Q: What does r2SCAN give for Pt2Ru3Sc6 (space group Immm)?
A: The enthalpy of formation is -0.84 eV per atom.

Q: What does PET-MAD-S 1.6 (machine-learned potential) give for Cu3AsSe4 (space group Pc)?
A: The enthalpy of formation is -0.15 eV per atom.
Experiment gives Cu3AsSe4 (I-42m) a formation enthalpy of -157.2 kJ/mol (298 K, EMF).

Q: What does r2SCAN give for AgPS3 (space group Immm)?
A: The enthalpy of formation is -0.10 eV per atom.

Q: What does PBEsol give for Al4Ir2Mn (space group R-3m)?
A: The enthalpy of formation is -0.71 eV per atom.

Q: What does LDA give for RhTeBr (space group P3m1)?
A: The enthalpy of formation is -0.58 eV per atom.

Q: What does PBEsol give for GaMnWC (space group P-6m2)?
A: The enthalpy of formation is -0.09 eV per atom.

Q: What does PET-OMAD-S (machine-learned potential) give for Ag15Pt (space group P-6m2)?
A: The enthalpy of formation is 0.01 eV per atom.

Q: What does PET-MAD-S 1.6 (machine-learned potential) give for RhPbRbF6 (space group F-43m)?
A: The enthalpy of formation is -2.35 eV per atom.

Task: estimate the rVV10 result for C4H6Cl10Sn4 (space group P-1).
Answer: enthalpy of formation -0.57 eV per atom

Q: What does GAM give for Sr2CuO2Cl2 (space group I4/mmm) (remark: doubtful: it includes the strain energy of another functional's geometry)?
A: The enthalpy of formation is -1.82 eV per atom.

Q: What does r2SCAN+D3(BJ)-ATM give for C6H4F4Br2P2 (space group P-1)?
A: The enthalpy of formation is -0.46 eV per atom.

Q: What does N12 give for AlRuNbMg (space group F-43m)?
A: The enthalpy of formation is -0.30 eV per atom.

Q: What does r2SCAN give for GeSb2Se4 (space group I-4m2)?
A: The enthalpy of formation is -0.15 eV per atom.

Q: What does MACE-MPA-0 (machine-learned potential) give for ScAgGa (space group P-6m2)?
A: The enthalpy of formation is -0.45 eV per atom.

Task: estimate the RPA@r2SCAN result for VHfO4 (space group I-4m2).
Answer: enthalpy of formation -2.99 eV per atom

Task: estimate the r2SCAN result for Sn3WS5Se3 (space group Cm).
Answer: enthalpy of formation -0.42 eV per atom

Q: What does PBEsol give for IrTlS2 (space group P6_3/mmc)?
A: The enthalpy of formation is -0.39 eV per atom.

Q: What does PBEsol give for ZrPbAl2O6 (space group R3) (R3 order with 23% unlike pairs)?
A: The enthalpy of formation is -2.67 eV per atom.

Task: estimate the TM result for Co3MnHf2 (space group P6_3/mmc) (remark: not the ground state; doubtful: it includes the strain energy of another functional's geometry).
Answer: enthalpy of formation -0.34 eV per atom

Q: What does HSE06 give for CdMgH4F8 (space group F222)?
A: The enthalpy of formation is -2.20 eV per atom.

Q: What does MS0 give for As2SbTe3 (space group P-3m1) (remark: doubtful: it includes the strain energy of another functional's geometry)?
A: The enthalpy of formation is 0.01 eV per atom.

Task: estimate the SevenNet-0 (machine-learned potential) result for AgBaPO4 (space group P-42_1m).
Answer: enthalpy of formation -2.11 eV per atom

Q: What does LDA give for W4Te3Se5 (space group Cm) (remark: doubtful: it includes the strain energy of another functional's geometry)?
A: The enthalpy of formation is -0.40 eV per atom.

Q: What does r2SCAN+SOC give for AlW2C (space group P6_3/mmc)?
A: The enthalpy of formation is 0.03 eV per atom.

Task: estimate the SevenNet-0 (machine-learned potential) result for Cu6Ni5Mn (space group Immm).
Answer: enthalpy of formation 0.03 eV per atom

Task: estimate the r2SCAN result for AgTi2Zr2 (space group Cmmm).
Answer: enthalpy of formation 0.02 eV per atom

Q: What does RPA@r2SCAN give for V2HfN (space group Cmmm)?
A: The enthalpy of formation is -0.77 eV per atom.

Task: estimate the r2SCAN+rVV10 result for Rh3W (space group Pm-3m).
Answer: enthalpy of formation -0.21 eV per atom

Task: estimate the GAM result for In6GaSb7 (space group R3).
Answer: enthalpy of formation -0.08 eV per atom

Q: What does r2SCAN give for Mo2Mn5 (space group I4/mmm) (remark: doubtful)?
A: The enthalpy of formation is 0.23 eV per atom.

Task: estimate the PBEsol result for La2S2Te (space group I4/mmm).
Answer: enthalpy of formation -1.83 eV per atom

Q: What does PBEsol give for Ca2Mg2AgAu3Zn2 (space group C2)?
A: The enthalpy of formation is -0.46 eV per atom.